{"compound": "BaMgPb", "space_group": "P4/nmm", "method": "HISS", "K0 [GPa]": 31}
{"compound": "Gd2Ni8PbGe", "space_group": "Immm", "method": "PET-OMat-S (machine-learned potential)", "volume per atom [A^3/atom]": 15.1}
{"compound": "Au2CuIn", "space_group": "I4/mmm", "method": "r²SCAN-L", "DOS within ~0.2 eV of EF [states/eV per atom]": 0.278, "average vF [10⁵ m/s]": 13.28}
{"compound": "PbMg2ZnTe4", "space_group": "Pmm2", "method": "LDA", "me* [m₀]": 0.50}
{"compound": "Lu3Se2S", "space_group": "Immm", "method": "PET-MAD-S 1.6 (machine-learned potential)", "formation energy [eV per atom]": -1.94}
{"compound": "Cs2CuAuCl2Br4", "space_group": "I4/mmm", "system": "-3% uniaxial strain parallel to [100]", "method": "GGA-PBEsol", "volume per atom [A^3/atom]": 29.9}
{"compound": "Ca2MgAg4Zn3", "space_group": "P-4m2", "method": "HSE", "remark": "without LO-TO splitting", "highest phonon wavenumber at q = 0 (without LO–TO splitting) [cm^-1]": 214}
{"compound": "NiAuSn8", "space_group": "C222", "system": "-1% equibiaxial strain in (001)", "method": "r²SCAN", "DOS within ~0.2 eV of EF [states/eV per atom]": 0.367, "mean biaxial stress (tension positive) [GPa]": -1.486}
{"compound": "Sr5Ag", "space_group": "P4/mmm", "method": "HISS", "calculated electronic band gap [eV]": 0.00}
{"compound": "CsRbPtC2", "space_group": "P3m1", "method": "HSE", "me* [m₀]": 0.40}
{"compound": "AsS3F", "space_group": "Pc", "method": "rev-vdW-DF2", "remark": "doubtful: it relaxed to a cell whose proportions differ from the given one's by over 8%", "volume per atom [A^3/atom]": 23.0}
{"compound": "AuRhO2", "space_group": "R-3m", "method": "TASK", "remark": "doubtful", "calculated min. direct gap [eV]": 1.568}